DFT results

## conversion of surface-bound CH3OH to surface-bound CH2OH and one H adatom on Rh(111) with acac preadsorbed at an areal density of 1.9 nm⁻², 1.57 nm² cell, acac: acetylacetonate
optB88-vdW//rev-vdW-DF2 results
remark: the same calculation in rev-vdW-DF2 missed its lab check on clean surfaces' barriers; the barrier may be too high, as the path starts above the reactants' lowest state; the clean surface's cell may differ in width
transition-state destabilization relative to the clean surface, both energies referenced to the gas (positive = less stable): -0.26 eV